First-principles data

| Formula | Case | Functional | Remark | Initial-state Bader charge of Hf (no core hole) [e] | Bader charge on core-ionised Hf, counting the hole's positive charge [e] |
|---|---|---|---|---|---|
| amorphous HfO2 surface at a coverage of 6.7 F atoms per nm² | surface Hf atom (bonded to 4 O and F, and to 2 F of the adsorbate; 3.3 Å below the adsorbate-free surface's top heavy atom) beside reacted NF3 (split into NO (with O from the slab, with no bond to the surface) and 3 × F (on Hf)), adsorbed at an areal density of 0.84/nm² | r²SCAN on r²SCAN+rVV10 geometries | one small patch, and a learned potential made the glass; the surface is metastable, as it has a lower form; other products may be lower | 2.69 | 2.87 |